Within HSE06 on r²SCAN geometries, AlAs (F-43m) with Ge on 6.25% of the Al sites (1.4×10²¹ cm⁻³) (periodic array of neutral dopants, at the undoped r2SCAN lattice, no spin-orbit coupling) (remark: not checked against measurements) is found to have a projection of the CBM state onto Ge of 6.5 % and a CB edge exchange splitting (minority spin minus majority spin) of 0.052 eV.